DFT results

tetragonal TaNbMoRh (P4mm) was studied in hybrid DFT (HSE06) (remark: without LO-TO splitting), where its highest-frequency Γ mode without LO–TO splitting equals 263 cm^-1.
Within DFT (PBEsol), tetragonal Sc2RuPd (P4/mmm) (fixed Sc2RuNi cell) (remark: doubtful: differences from other cells or methods may come from unequal k-meshes, smearings or other settings; without LO-TO splitting) is found to have a highest-frequency Γ mode without LO–TO splitting of 353 cm^-1.
Within hybrid DFT (HSE06), tetragonal NaHg2AlS4 (I-42m) (remark: without LO-TO splitting) is found to have a highest-frequency Γ mode without LO–TO splitting of 438 cm^-1.
monoclinic SiBr2Cl (C2/m) was studied in DFT (LDA) (remark: without LO-TO splitting), where its highest-frequency Γ mode without LO–TO splitting equals 591 cm^-1.
Within MACE-MPA-0 (machine-learned potential), TiMoVCrC2 (P4mm) (remark: without LO-TO splitting) is found to have a highest-frequency Γ mode without LO–TO splitting of 721 cm^-1.
Within DFT (PBEsol), monoclinic MgCd2Te3 (Cc) (remark: without LO-TO splitting) is found to have a highest-frequency Γ mode without LO–TO splitting of 252 cm^-1.
Within DFT (r2SCAN), monoclinic LaNbSe4 (P2/c) (remark: without LO-TO splitting) is found to have a highest-frequency Γ mode without LO–TO splitting of 277 cm^-1.
trigonal NbSn3S8 (P-3m1) (external pressure of 0.5 GPa) was studied in r2SCAN+D3(BJ) (remark: without LO-TO splitting), where its highest-frequency Γ mode without LO–TO splitting equals 344 cm^-1.